Computed values

Compound, Space group, Theory, Result
tetragonal La₂RhPdAs₂O₂, "P4̄m2, #115", r²SCAN, interband ε2 (0.5 eV) 13; interband ε2 (0.75 eV) 12; interband ε2 (1 eV) 5.4; interband ε2 (1.25 eV) 1.7; interband ε2 (1.5 eV) 0.55; interband ε2 (2 eV) 3.9
orthorhombic Gd₂Ir₂Be, "Immm, #71", r²SCAN, interband ε2 (3 eV) 16; interband ε2 (5 eV) 8.0
orthorhombic ordered Hf₁.₅Zr₀.₅Al, "Fmm2, #42", r²SCAN, interband ε2 (0.5 eV) 52; interband ε2 (0.75 eV) 34; interband ε2 (1 eV) 30; interband ε2 (1.25 eV) 21; interband ε2 (1.5 eV) 18; interband ε2 (2 eV) 16
Ba3Zn5, P63/mmc, r²SCAN, interband ε2 (3 eV) 12; interband ε2 (5 eV) 4.2
orthorhombic TiVW₂, "Immm, #71", r²SCAN, interband ε2 (0.5 eV) 102; interband ε2 (0.75 eV) 63; interband ε2 (1 eV) 37; interband ε2 (1.25 eV) 29; interband ε2 (1.5 eV) 25; interband ε2 (2 eV) 22
monoclinic CsTlPb, "Cm, #8", r²SCAN, interband ε2 (3 eV) 13; interband ε2 (5 eV) 2.9
Li4Hg4In3, P2/m, r²SCAN, interband ε2 (0.5 eV) 144; interband ε2 (0.75 eV) 82; interband ε2 (1 eV) 49; interband ε2 (1.25 eV) 35; interband ε2 (1.5 eV) 23; interband ε2 (2 eV) 15
tetragonal SrY₂Ir₂, "I4/mmm, #139", r²SCAN, interband ε2 (0.5 eV) 42; interband ε2 (0.75 eV) 38; interband ε2 (1 eV) 19; interband ε2 (1.25 eV) 13; interband ε2 (1.5 eV) 14; interband ε2 (2 eV) 17
orthorhombic NbNi₃Pd₂, "Cmmm, #65", r²SCAN, interband ε2 (3 eV) 22; interband ε2 (5 eV) 6.9
hexagonal Hf₄GaAsN₂, "P6̄m2, #187", r²SCAN, interband ε2 (3 eV) 14; interband ε2 (5 eV) 6.3
tetragonal Ta₃RhIr₂, "P4/mmm, #123", r²SCAN, interband ε2 (0.5 eV) 40; interband ε2 (0.75 eV) 21; interband ε2 (1 eV) 13; interband ε2 (1.25 eV) 8.6; interband ε2 (1.5 eV) 8.9; interband ε2 (2 eV) 18
monoclinic RuSbP, "P2₁/c, #14", r²SCAN, interband ε2 (0.5 eV) 72; interband ε2 (0.75 eV) 38; interband ε2 (1 eV) 23; interband ε2 (1.25 eV) 17; interband ε2 (1.5 eV) 13; interband ε2 (2 eV) 12